DFT results

rev-vdW-DF2 predicts that the clean Cu(100) surface with adsorbed ethanol (associative (non-dissociative) adsorption at 0.99 nm⁻²) has a shortest bond from adsorbate O to surface Cu of 2.20 Å.